When a metal with a share of the trapped electrons at interstitial H (charge -1; with two electrons trapped on metals) in amorphous InGaZnO4 quenched at 3 K/ps is calculated with r2SCAN ΔSCF (remark: not checked against measurements; a learned potential made the glass; without the cell's charged background, about 0.2 eV higher per unit of positive charge; some sites may ionize in a larger cell; most sites include a lasting rearrangement of the glass; most sites are probably less stable than at charge +1), the core-level Ga 2p binding-energy shift (relative to its element's mean in the defect-free film, mean over 11 sites where that is Ga) is -0.45 eV, the core-level Ga 2p binding-energy shift (relative to its element's mean in the defect-free film, lowest of 11 sites where that is Ga) is -1.09 eV, the core-level Ga 2p binding-energy shift (relative to its element's mean in the defect-free film, highest of 11 sites where that is Ga) is -0.07 eV, the core-level Zn 2p binding-energy shift (relative to its element's mean in the defect-free film, mean over 6 sites where that is Zn) is -0.03 eV, the core-level Zn 2p binding-energy shift (relative to its element's mean in the defect-free film, lowest of 6 sites where that is Zn) is -0.20 eV and the core-level Zn 2p binding-energy shift (relative to its element's mean in the defect-free film, highest of 6 sites where that is Zn) is 0.12 eV.